With HSE06, we obtain for the (010) surface of SrPd2Al in Pmmn (6.9 Å film) (remark: doubtful) a density of states within about 0.2 eV of the Fermi energy of 0.266 states/eV per atom.

With BLYP, we obtain for a (311)-oriented surface of platinum digermanide in Fm-3m, No. 225 (9.0 Å film) a density of states within about 0.2 eV of the Fermi energy of 0.413 states/eV per atom.

With PBEsol, we obtain for a (100)-oriented surface of Hf-Rh-Ni-Zn compound HfRhNiZn in I-4m2, No. 119 (10.1 Å film) a density of states within about 0.2 eV of the Fermi energy of 0.552 states/eV per atom.

Calculations on a (10-10)-oriented surface of Zr-Ni-Cu-Al compound Zr3NiCu2Al3 in P-62m, No. 189 (5.6 Å film) with LDA yield a density of states within about 0.2 eV of the Fermi energy of 1.064 states/eV per atom.